DFT results

1. disordered RuO2 layer on Ru(0001), with 3.8 OH per nm² (a model of ruthenium's native oxide) versus amorphous SiO2 with 4.1 OH per nm², initial uptake of tricarbonyl(trimethylenemethane)ruthenium after the inhibitor butanethiol (100 Pa; a layer with a one-molecule gap in each cell wherever it stays), precursor at 10 Pa: transition-state theory on optB88-vdW//r2SCAN+rVV10 (no better than guessing on published processes) (remark: r2SCAN+rVV10 missed its lab check on sticking probabilities; first steps on ideal surfaces, not a film's selectivity; one patch of a glass that a learned potential made; the reference surface relaxed to a lower form; the slab has a lower form; this approach missed its lab check on selectivity; uptake on oxidised Ru is rough) log10 of the uptake rate on oxidised Ru over that on SiO$_2$ at 150 °C -15.3